Simulation summary

We ran transition-state theory on HSE06-D3(BJ)//r2SCAN+rVV10 on the reaction N-AlMeCl* + NH2 → N-AlCl(NH2)* + Me (ligand's substitution by a radical; following N-H* + AlMe2Cl → N-AlMeCl* + CH4; the grafted Al is bonded to one N and one NH2 of the surface) on AlN(10-10), with one NH2 on each top Al and one H on each top N (0.93 nm² cell) (remark: not checked against measurements) and found that its log_10 r for barrier crossing from the gas phase (r in s⁻¹ per unoccupied site, p = 1 Torr, T = 100 °C) is -9.4, its log_10 r for barrier crossing from the gas phase (r in s⁻¹ per unoccupied site, p = 1 Torr, T = 200 °C) is -6.9, its log_10 r for barrier crossing from the gas phase (r in s⁻¹ per unoccupied site, p = 1 Torr, T = 300 °C) is -5.2, its log_10 r for barrier crossing from the gas phase (r in s⁻¹ per unoccupied site, p = 1 Torr, T = 400 °C) is -4.0, its log10 of the rate constant (s⁻¹) for reaction from the adsorbed state at 100 °C is -3.7 and its log10 of the rate constant (s⁻¹) for reaction from the adsorbed state at 200 °C is -0.8. We ran r2SCAN+rVV10 on the reaction Si-O + HF → Si-F + H-O of one molecule with one Si-O bond in CaMgSi$_2$O$_6$ with an amorphous structure (single site picked for low TS energy, d(Si–O) = 1.62 Å, attacked Si coordination 4 O, leaving O coordination 1 Si + 2 Mg, angles to the bond at that O = 110°, 120°) (remark: this method missed its lab check on reaction energies; a learned potential made the glass; other bonds change too; the search is unsure in glasses with a metal; the attacked bond doesn't fully break) and found that its ΔE$_{rxn}$ (vs. free molecule + empty glass, negative = favourable) is -0.80 eV. When diamond(111), with one H on each top C atom, after adsorbing 1.1 HCl per nm² (A = 0.88 nm² per surface cell) is calculated with r2SCAN+rVV10 (remark: a rebuilt layer, which a real surface needn't reach), the mean Bader charge before modification of surface C bonded to 1 Cl of the added atoms is 0.02 e, the mean net atomic charge (Bader) after modification, surface C with 1 added Cl neighbors is 0.08 e, the mean d(C–C) of intact back bonds, pre-modification, surface C receiving 1 added Cl is 1.532 Å and the mean C–C back-bond length after modification, intact back bonds of surface C bonded to 1 added Cl is 1.527 Å. When the reaction 1/2 I2(g) → I(surface) on initially unpassivated ruthenium (0001) surface with iodine adsorbed to an areal density of 4.0 atoms/nm² (A = 0.76 nm² per surface cell) is calculated with rev-vdW-DF2//r2SCAN+rVV10 (remark: r2SCAN+rVV10 missed its lab check), the average ΔE of reaction over the coverage range from zero to the present coverage is -2.50 eV and the interval-averaged reaction energy (coverage from 1.3/nm² to the current coverage) is -2.52 eV.